With r2SCAN-D4/SMD//B3LYP-D4, we obtain for the aqueous cleavage of the Si-O bond of Si(OH)3-OSi(CH3)3 (a cluster model of a silylated oxide or low-k film) by acid hydrolysis with H3O⁺ (3 further explicit waters, etchant at 1 mol/L, associative path) (remark: this method missed its lab check; probably too high, as the hydronium must stay beside the bond) a Gibbs energy of the reactant complex relative to the separated reactants (25 °C) of 23.1 kJ/mol, a Gibbs energy of the intermediate relative to the separated reactants (adduct, 25 °C) of 85.4 kJ/mol, a Gibbs energy of the second transition state relative to the separated reactants (Si-O breaks and H transfer, 25 °C) of 82.9 kJ/mol and a Gibbs energy of the product complex relative to the separated reactants (25 °C) of 41.3 kJ/mol. Calculations on a C atom (in C4H12NSi; bonded to 3 H and C; one of 2 alike) of the adsorbed product of the step SiH2(NEt2)2 → SiH2(NEt2)* + NEt2* on pristine (-111) facet of m-HfO2 (θ = 0.76 nm⁻²) with HSE06 ΔSCF on r2SCAN+rVV10 geometries (remark: its lab check passed, but had no case like this; the product may have lower forms) yield a core-level C 1s binding energy (from the vacuum level of the adsorbate-free surface, calibrated to one measured line) of 290.24 eV.